Calculations on TlInSeTe (Ima2, orthorhombic) (ε_biax = -2% in the (010) plane) with GGA-PBEsol (remark: doubtful: the gap is so narrow that the bands may be inverted) yield a hole conductivity effective mass (directional harmonic mean) of 0.320 m₀.

With rev-vdW-DF2, we obtain for PbZnS2 (R-3m, rhombohedral) (ε_biax = -1.5% in the (0001) plane) (remark: doubtful: the gap is so narrow that the bands may be inverted) a hole conductivity effective mass (directional harmonic mean) of 0.236 m₀.

With GGA-PBEsol, we obtain for Cu2GaAlO4 (P-3m1, trigonal) (remark: doubtful) a hole conductivity effective mass (directional harmonic mean) of 3.988 m₀.

Calculations on Ba2ZrSnO6 (P4/mmm, tetragonal) (+1.5% [001] uniaxial strain) with DFT-LDA (remark: doubtful) yield a hole conductivity effective mass (directional harmonic mean) of 1.299 m₀.

With GGA-PBE, we obtain for rutile magnesium fluoride (P4_2/mnm, tetragonal) a hole conductivity effective mass (directional harmonic mean) of 3.101 m₀.

With GGA-PBE, we obtain for InGaAlAs3 (Cm, monoclinic) a hole conductivity effective mass (directional harmonic mean) of 0.108 m₀.

Calculations on Ta2O5 (Pmmn) (+0.75% uniaxial strain along [010]) with GGA-PBEsol yield a hole conductivity effective mass (directional harmonic mean) of 2.154 m₀, an E_strain of 0.570 meV atom⁻¹ and a uniaxial stress (tension positive) of 1.952 GPa.

Calculations on WMo3S8 (Imm2, orthorhombic) with r2SCAN+rVV10 yield a hole conductivity effective mass (directional harmonic mean) of 0.731 m₀.

Calculations on ZnPb3O4 (P4mm, tetragonal) with revPBE+D3(BJ) yield a hole conductivity effective mass (directional harmonic mean) of 2.393 m₀.

With GGA-PBE, we obtain for a sheet of Ge4S2SeTe a hole conductivity effective mass (directional harmonic mean) of 0.397 m₀.

Calculations on Y3Ga2N5 (R-3m, rhombohedral) with GGA-PBE yield a hole conductivity effective mass (directional harmonic mean) of 0.400 m₀.

Calculations on Cd5ZnS2Se4 (P3m1, trigonal) with GGA-PBE yield a hole conductivity effective mass (directional harmonic mean) of 0.270 m₀.

Calculations on Sr2TiSnO6 (I4/m) with DFT-LDA (remark: doubtful) yield a hole conductivity effective mass (directional harmonic mean) of 1.780 m₀.

With GLLB-SC, we obtain for bismuth titanate (Bi4Ti3O12) (C2/m, monoclinic) (12 GPa) a hole conductivity effective mass (directional harmonic mean) of 1.763 m₀.

Calculations on Ga3AlAs4 (P3m1, trigonal) with r²SCAN yield a hole conductivity effective mass (directional harmonic mean) of 0.175 m₀.

With GGA-PBE, we obtain for Bi2Sb2SeTe5 (Pm, monoclinic) a hole conductivity effective mass (directional harmonic mean) of 0.260 m₀.